Computed values

According to r2SCAN+rVV10, Ta2WMoSe8 (space group P3m1) (-1.5% biaxial strain in the (0001) plane) has a DOS within ~0.4 eV of E<sub>F</sub> of 0.342 states/eV per atom.

At the DFT-PBE level, ZrV<sub>5</sub>CN<sub>5</sub> (space group P3m1, #156) (-1% biaxial strain in the (0001) plane) shows a DOS within ~0.4 eV of E<sub>F</sub> of 0.442 states/eV per atom.

At the rev-vdW-DF2 level, W<sub>2</sub>MoReS<sub>8</sub> (space group P3m1, #156) shows a DOS within ~0.4 eV of E<sub>F</sub> of 0.248 states/eV per atom.

At the DFT-PBEsol level, Ti3C2Si (space group P63/mmc) (-1.6% biaxial strain in the (0001) plane) shows a DOS within ~0.4 eV of E<sub>F</sub> of 0.307 states/eV per atom, an elastic strain energy of 8.311 meV per atom and a mean biaxial stress (tension positive) of -7.085 GPa.

According to DFT-PBEsol, VCo<sub>2</sub>NiSi<sub>2</sub> (space group P2<sub>1</sub>/m, #11) (-0.5% uniaxial strain along [001]) has a DOS within ~0.4 eV of E<sub>F</sub> of 0.872 states/eV per atom, an elastic strain energy of 0.225 meV per atom and a σ (uniaxial, tension positive) of -1.193 GPa.

At the DFT-PBEsol level, Hf<sub>2</sub>NbTi<sub>5</sub>Si<sub>8</sub> (space group Pmm2, #25) (+2.4% biaxial strain in the (010) plane) shows a DOS within ~0.4 eV of E<sub>F</sub> of 0.572 states/eV per atom, an elastic strain energy of 8.287 meV per atom and a mean biaxial stress (tension positive) of 3.631 GPa.

At the DFT (r2SCAN) level, Fe<sub>3</sub>Co<sub>4</sub>Ni<sub>2</sub>Si<sub>3</sub> (space group P-3m1, #164) shows a DOS within ~0.4 eV of E<sub>F</sub> of 0.477 states/eV per atom, a spin polarization P close to the Fermi level of -34.56 % and a maximum spin magnetic moment on a single atom of 3.073 μ_B.

According to DFT (LDA), Pt<sub>2</sub>NiCu<sub>9</sub> (space group P4/mmm, #123) (-1% biaxial strain in the (110) plane) (remark: doubtful) has a DOS within ~0.4 eV of E<sub>F</sub> of 0.448 states/eV per atom.

At the DFT-PBEsol level, Au<sub>9</sub>Ag<sub>2</sub>CuIn<sub>3</sub> (space group P3m1, #156) shows a DOS within ~0.4 eV of E<sub>F</sub> of 0.330 states/eV per atom.

At the DFT-PBEsol level, WMo2N3 (space group P-6m2) (-2% biaxial strain in the (11-20) plane) shows a DOS within ~0.4 eV of E<sub>F</sub> of 0.433 states/eV per atom, an elastic strain energy of 20.87 meV per atom and a mean biaxial stress (tension positive) of -17.01 GPa.

At the DFT-PBEsol level, HfW<sub>5</sub>N<sub>6</sub> (space group C2/m, #12) shows a DOS within ~0.4 eV of E<sub>F</sub> of 0.419 states/eV per atom.

According to DFT-PBEsol, Mn<sub>3</sub>NiCu<sub>2</sub>Al<sub>6</sub> (space group P2/m, #10) has a DOS within ~0.4 eV of E<sub>F</sub> of 0.470 states/eV per atom, a spin polarization P close to the Fermi level of -15.32 % and a maximum spin magnetic moment on a single atom of 2.131 μ_B.